{"formula": "orthorhombic MoO3", "sg": "Ima2", "xc": "r2SCAN+rVV10", "ρ [g/cm3]": 4.46, "energy relative to competing phases [meV per atom]": 22, "cohesive energy per atom [eV atom⁻¹]": 5.71, "lab value": "MoO3 (molybdite, orthorhombic, Pnma): density = 4.692 g/cm³ (294 K); MoO3 (orthorhombic, Pnma): cohesive energy = 2136 kJ/mol, or 5.535 eV per atom (atomization energy at 0 K)"}
{"formula": "orthorhombic Cs2PbBi2", "sg": "Ibam", "xc": "r2SCAN+rVV10", "ρ [g/cm3]": 5.91, "cohesive energy per atom [eV atom⁻¹]": 2.31}
{"formula": "tetragonal Nb5Ni4P4", "sg": "I4/m", "xc": "r2SCAN+rVV10", "ρ [g/cm3]": 7.95, "energy relative to competing phases [meV per atom]": -60, "cohesive energy per atom [eV atom⁻¹]": 6.15, "N(E_F) [per eV per atom]": 0.41}
{"formula": "LiBO2", "sg": "Pna21", "xc": "PBEsol", "ρ [g/cm3]": 2.87, "lab value": "LiBO2 (phase not stated): density = 2.18 g/cm³ (298 K, monoclinic)"}
{"formula": "cubic ScCu4Zn", "sg": "F-43m", "xc": "PBE", "ρ [g/cm3]": 7.20, "energy relative to competing phases [meV per atom]": -34, "cohesive energy per atom [eV atom⁻¹]": 3.44, "N(E_F) [per eV per atom]": 0.51}
{"formula": "trigonal CsMg2BiH2", "sg": "P-3m1", "xc": "r2SCAN+rVV10", "ρ [g/cm3]": 3.96, "energy relative to competing phases [meV per atom]": 119, "cohesive energy per atom [eV atom⁻¹]": 2.28}
{"formula": "LaScO3", "sg": "Imma", "xc": "r2SCAN", "ρ [g/cm3]": 5.79, "energy relative to competing phases [meV per atom]": 16, "cohesive energy per atom [eV atom⁻¹]": 7.11, "lab value": "LaScO3 (perovskite, Pnma): density = 5.786 g/cm³ (from unit-cell volume)"}
{"formula": "trigonal Ge5H2I2", "sg": "P-3m1", "xc": "r2SCAN+D4", "ρ [g/cm3]": 4.68, "energy relative to competing phases [meV per atom]": 65}
{"formula": "YNiSb2", "sg": "P4/nmm", "xc": "r2SCAN+rVV10", "ρ [g/cm3]": 7.40, "energy relative to competing phases [meV per atom]": 66, "cohesive energy per atom [eV atom⁻¹]": 4.48, "N(E_F) [per eV per atom]": 0.55}
{"formula": "NbO2Cl", "sg": "P21/m", "xc": "r2SCAN+D4", "ρ [g/cm3]": 3.60, "energy relative to competing phases [meV per atom]": 16}
{"formula": "tetragonal TiCuBe2", "sg": "P4/mmm", "xc": "r2SCAN+rVV10", "ρ [g/cm3]": 4.85, "cohesive energy per atom [eV atom⁻¹]": 4.31, "N(E_F) [per eV per atom]": 0.392}
{"formula": "LiSi5BO12", "sg": "P21", "xc": "r2SCAN+rVV10", "ρ [g/cm3]": 2.16, "energy relative to competing phases [meV per atom]": 60, "cohesive energy per atom [eV atom⁻¹]": 6.39}